Computed values

When ordered PbSnS1.5Se0.5 (R-3m, no. 166) (-1.5% uniaxial strain along [0001]) is calculated with MACE-MPA-0 (machine-learned potential), the strain energy per atom is 0.644 meV/atom and the uniaxial stress (+ tensile, − compressive) is -0.501 GPa.

When MgAlB4 (P6/mmm, no. 191) (2 + 2 superlattice) is calculated with r2SCAN-L, the D(E) averaged from about 0.4 eV below to about 0.4 eV above EF is 0.116 states/eV per atom.

We ran r2SCANh on RbLaSSe (R3m, no. 160) (on the lattice of CsLaSSe) and found that its calculated lowest direct bandgap is 3.611 eV.

When Sc2Pd2Zn (Immm) is calculated with optB88-vdW, the calculated Eg is 0.00 eV.

We ran TASK on MnIn2S2Se2 (P1, no. 1) and found that its net spin moment is 0.71 μB per atom.

When ordered Mg0.5Cd0.25Zn0.25Te (Pmm2, no. 25) (+2.25% shear strain between [010] and [100]) is calculated with PET-OMAD-S (machine-learned potential), the strain energy per atom is 0.414 meV/atom and the σ_shear is 0.186 GPa.

When V2AgPd5 (I4/mmm, no. 139) is calculated with PBEsol (remark: not the ground state), the enthalpy of formation is -0.14 eV per atom.

When Y2CuAgSe4 (Cm, no. 8) is calculated with evGW@r2SCAN, the calculated Eg is 2.53 eV.

When Sr3SeTe2 (P-3m1, no. 164) is calculated with PET-MAD-S 1.6 (machine-learned potential), the Voigt–Reuss–Hill shear modulus is 24.03 GPa, the modulus of elasticity (Hill average) is 59.61 GPa, the C11 is 68.38 GPa, the C12 is 20.48 GPa, the C13 is 26.23 GPa and the C33 is 61.69 GPa.

We ran r²SCAN on ScSi (Cmcm) (on the lattice of YSi) and found that its D(E) averaged from about 0.2 eV below to about 0.2 eV above EF is 0.567 states/eV per atom and its average electron speed at the Fermi level is 4.019 10⁵ m/s.

When BNT (NaBiTi2O6) (Imm2, no. 44) is calculated with PBEsol (remark: without LO-TO splitting), the ω_max(Γ) is 796 cm-1.

We ran r²SCAN on InSi2 (R-3m, no. 166) (on the lattice of InGa2) and found that its ρλ perpendicular to the c-axis is 12.61 10⁻¹⁶ Ω m² and its product of resistivity and electron mean free path along the c direction is 10.47 10⁻¹⁶ Ω m².

We ran HSE06 on Au3CuAg2 (C2/m) and found that its cell volume per atom is 16.7 Å³/atom.

When BaCuBSe3 (C2/m, no. 12) (at 6 GPa) is calculated with DD-RSH-CAM, the calculated Eg is 1.62 eV.

We ran r2SCANh on SrCa2As2 (P-3m1, no. 164) (+1.2% biaxial strain in the (0001) plane) and found that its calculated lowest direct bandgap is 2.577 eV.

Experiment gives Si (Si-III (bc8), Ia-3) a bulk modulus of 117 GPa (pressure derivative fixed at 5, compression). When Si (Ia-3) (at 4 GPa) is calculated with PET-OMAD-S (machine-learned potential), the compression modulus is 103 GPa.